Calculated properties

InGa3As3Sb (space group Cm), (010) surface, 10.4 Å film by DFT (PBEsol) -> calculated band gap 0.62 eV
Te2GeO6(0 1 0) (space group P21/c, no. 14), 10.3 Å slab by HSE06@PBE -> calculated band gap 3.99 eV
4H-silicon carbide (space group P63mc, no. 186) by HSE06 hybrid DFT -> calculated band gap 3.16 eV [experiment: band gap 3.26 eV (4H, below 5 K)]
Al2O3 (space group Pbcn) by HSE06@PBE -> calculated band gap 7.43 eV [experiment: Al2O3 (sapphire, R-3c): band gap 9.0 eV]